DFT results

1. HfVW in #74: r²SCAN bulk modulus 195 GPa